Q: What does r2SCAN give for PtNi2CuRu4 in P4mm, no. 99?
A: The N(E) within ~0.4 eV of EF is 1.205 states/eV per atom.

Q: What does r²SCAN+rVV10 give for Hf10Ge7 in P-31m, no. 162?
A: The N(E) within ~0.4 eV of EF is 0.502 states/eV per atom.

Q: What does HSE12s+SOC give for BaCaZnP2 in Cmc2_1, no. 36?
A: The calculated minimum direct band gap is 1.355 eV.

Q: What does HSE06 give for the (10-10) surface of Sc2S in P6_3/mmc, no. 194 (11.9 Å film)?
A: The work function Φ is 2.78 eV.

Task: estimate the r2SCAN result for CsCu4S3 in P4/mmm, no. 123.
Answer: N(E) within ~0.4 eV of EF 0.512 states/eV per atom

Task: estimate the r2SCAN result for a neutral Hf monovacancy in HfAuAg in P4/nmm, no. 129 (24-atom cell, from the pure elements).
Answer: energy of formation 3.14 eV

Q: What does r²SCAN+D3(BJ) give for a neutral Ba monovacancy (8-fold site) in Ba2HgAsSb in P-1, no. 2 (30-atom cell, from the pure elements)?
A: The energy of formation is 4.73 eV.

Task: estimate the PBEsol result for the (11-20) surface of Ge2STe in R3m, no. 160 (8.0 Å film).
Answer: calculated Eg 0.70 eV

Task: estimate the r2SCAN result for a neutral Ni-on-Cu antisite in Mg2NiCu3 in R-3m (24-atom cell, from the pure elements).
Answer: energy of formation 0.04 eV

Q: What does LDA give for the (100) surface of Ir4Rh4Ni in I4/mmm, no. 139 (8.0 Å film) (remark: doubtful: it includes the strain energy of another functional's geometry)?
A: The surface formation energy is 3.80 J m-2.

Task: estimate the PET-MAD-S 1.6 (machine-learned potential) result for P substituting for S (site 2 of 3) in TaSnS3Se in P3m1, no. 156 (1 in 12) (remark: doubtful: it includes the strain energy of another functional's geometry).
Answer: substitution energy E_sub 2.17 eV

Task: estimate the HSE12s result for the (11-20) surface of LaZrSbO6 in P312, no. 149 (8.1 Å film).
Answer: calculated Eg 4.52 eV

Task: estimate the r2SCAN result for MoIrCo2 in P4/mmm, no. 123.
Answer: N(E) within ~0.4 eV of EF 0.771 states/eV per atom, spin polarization near the Fermi level 9.05 % and maximum spin magnetic moment on a single atom 0.898 Bohr magnetons

Q: What does HSE06 give for Y substituting for Sn in α-PbO2-type stannic oxide (1 in 8)?
A: The substitution energy E_sub is -2.10 eV.

Q: What does r2SCAN give for the (11-20) surface of SrCa2N2 in P-3m1, no. 164 (7.9 Å film)?
A: The surface formation energy is 1.06 J m-2.

Task: estimate the r2SCAN result for a neutral Ca-on-Sb antisite (site 3 of 3) in Ca2TiPd3Sb4 in P-4m2, no. 115 (30-atom cell).
Answer: average outward displacement of the defect's nearest neighbors 0.232 Å and maximum host-atom displacement Δr_max 0.422 Å

Task: estimate the r²SCAN+rVV10 result for HfCrCo in Amm2, no. 38.
Answer: N(E) within ~0.4 eV of EF 1.017 states/eV per atom

Q: What does r2SCAN give for the (110) surface of Y3Au2Ga in P4/mmm, no. 123 (5.0 Å film)?
A: The average nearest-neighbor distance is 2.927 Å, the film thickness measured between the outermost atomic centers is 2.708 Å and the min. internuclear distance is 2.892 Å.

Q: What does PBEsol give for Sc3ZnN in R-3c, no. 167 (remark: without LO-TO splitting)?
A: The highest-frequency Γ mode without LO–TO splitting is 487 cm-1.

Task: estimate the HSE12 result for Cd4Zn4Se7Te in P3m1, no. 156.
Answer: calculated maximum gap around the Fermi energy 1.043 eV and calculated energy separation between the highest filled and lowest empty states 1.043 eV

Task: estimate the r2SCAN result for the (010) surface of UMoC2 in Pnma, no. 62 (7.9 Å film).
Answer: N(E) within ~0.2 eV of EF 1.248 states/eV per atom

Q: What does HSE06 give for S substituting for O (2-fold site) in calcium pyroantimonate in Imma, no. 74 (1 in 28)?
A: The calculated maximum gap around the Fermi energy is 3.321 eV and the calculated energy separation between the highest filled and lowest empty states is 3.321 eV.
In the lab, undoped Ca2Sb2O7 (Imma) shows a band gap of 4.02 eV.

Q: What does GFN1-xTB (tight binding) give for a neutral S-on-Se antisite in a sheet of NbWS3Se (36-atom cell)?
A: The N(E) within ~0.4 eV of EF is 0.597 states/eV per atom.

Task: estimate the r²SCAN+rVV10 result for a neutral F monovacancy in Cs2CdNiF6 in Fm-3m, no. 225 (30-atom cell) (remark: not the ground state).
Answer: net spin magnetic moment per cell 5 Bohr magnetons and maximum spin magnetic moment on a single atom 1.756 Bohr magnetons